First-principles data

When the (100) surface of PbBiMn2AlO8 (space group C2/m) is calculated with r²SCAN+U+rVV10, the ionization potential is 4.65 eV. When Al₅La₅NO₂₃Sc₄SiY (space group P1) is calculated with HSE06 hybrid DFT, the computed least direct gap is 4.07 eV, the computed band gap with spin-orbit coupling is 4.05 eV, the density is 4.97 g/cm³ and the energy above competing phases is 25 meV/atom. When N₄TaTi₃ (space group P4/mmm) is calculated with a learned potential, on a structure that the potential relaxed and DFT didn't, the volume by a learned potential, on a structure that it relaxed and DFT didn't is 9.71 Å³ per atom, the formation energy by a learned potential, on a structure that it relaxed and DFT didn't is -1.605 eV per atom and the energy above rivals by a learned potential, on a structure that it relaxed and DFT didn't is 61 meV per atom. We ran r2SCAN meta-GGA on the V_Li× defect in Ag₁₆Ba₂Li (space group R3m) and found that its change of the net moment by a vacancy is 0.00 μB. We ran r2SCAN meta-GGA on magnesium difluoride (space group P3̄1m) and found that its bulk modulus is 101 GPa. In experiments on MgF2 (rutile, P42/mnm), the bulk modulus is 99.6 GPa (isothermal, converted from adiabatic, ultrasonic). We ran r2SCAN meta-GGA on CaPb₆Pu (space group Fm3̄m) and found that its energy of formation is -0.38 eV per atom. When In₂S₂Sb (space group P3̄m1) is calculated with HSE06 hybrid DFT, the computed band gap is 0.13 eV. We ran HSE06 hybrid DFT on IrO₃Y (space group R3̄) and found that its net moment is 0.00 μB per atom. When a (105)-oriented surface of OsTi₂ (space group I4/mmm) is calculated with r2SCAN meta-GGA, the surface energy is 2.46 J/m². We ran LDA against the same mixture relaxed again on FeMo₂₀Si₄₂ (space group P2) (compare: mixture) and found that its energy in LDA above the mixture of its competing phases is 49 meV per atom. When a (0001)-oriented surface of N₆Ta₂Zr₃ (space group P3̄m1) is calculated with r2SCAN meta-GGA, the work function is 5.06 eV. When Ca₂F₂MgO₂₂Si₈V₄ (space group C2/m) is calculated with r²SCAN+U, the net moment is 0.00 μB per atom. When a (101̄0)-oriented surface of InLuN₂Zr₂ (space group P6₃/mmc) is calculated with r2SCAN meta-GGA, the work function is 3.41 eV. We ran r2SCAN meta-GGA on the (011) surface of Y7TcSi8O28 (space group P1) and found that its surface energy is 1.16 J/m². When Al₂HgSe₃Te (space group P1) is calculated with r²SCAN+rVV10, the energy of formation is -0.71 eV per atom. We ran r²SCAN+rVV10 on Li2HoYTe4 (space group P-3m1) and found that its density is 5.76 g/cm³ and its energy above competing phases is -1 meV/atom. When MnPd4In (space group P21/m) is calculated with r2SCAN meta-GGA, the density is 10.50 g/cm³, the energy above competing phases is 21 meV/atom, the cohesive energy is 4.17 eV/atom and the states at Fermi level is 0.38 per eV per atom. When LaP₂Pt₆Sr (space group P4mm) is calculated with r2SCAN meta-GGA, the energy of formation is -1.00 eV per atom. When SrCu2O4 (space group P4/mnc) is calculated with HSE06 hybrid DFT, the net moment is 0.00 μB per atom. We ran HSE06 hybrid DFT on Ba₃O₄Pd (space group Pmmm) and found that its computed band gap is 1.70 eV. When BiO₃Tl₃ (space group P1̄) is calculated with r²SCAN+rVV10, the bulk modulus is 28 GPa. We ran r²SCAN+rVV10 on lead monosulfide (space group C2/m) and found that its density is 6.52 g/cm³, its energy above competing phases is 73 meV/atom and its cohesive energy is 3.67 eV/atom. In experiments on PbS (Fm-3m), the cohesive energy is 574.2 kJ/mol (298 K). In experiments on PbS (cubic, Fm-3m), the density is 7.6 g/cm³ (298 K). We ran r2SCAN meta-GGA on a (401)-oriented surface of N₂Si₂Zn (space group Cmc2₁) and found that its surface energy is 1.20 J/m². When HInSe₂ (space group Pna2₁) is calculated with r²SCANh, the net moment is 0.00 μB per atom.